Ba<sub>3</sub>Pb<sub>4</sub>Ge<sub>2</sub> [No. 164], (10-13) surface by r2SCAN → workfunction 3.4 eV
Nb<sub>2</sub>Si [No. 62] by r2SCAN → net magnetic moment μ 0.0 μB/atom
MgMoO [P21/m] by r2SCAN → ρ<sub>calc</sub> 6.57 g/cc, signed distance to the hull of all other phases (positive above) 71 meV atom⁻¹, cohesive energy (E<sub>coh</sub>) 5.30 eV per atom, electronic DOS g(E<sub>F</sub>) 0.20 per eV per atom
CrGe<sub>3</sub> [No. 51] by r2SCAN → ρ<sub>calc</sub> 5.48 g/cc, signed distance to the hull of all other phases (positive above) 77 meV atom⁻¹, cohesive energy (E<sub>coh</sub>) 3.71 eV per atom, electronic DOS g(E<sub>F</sub>) 0.24 per eV per atom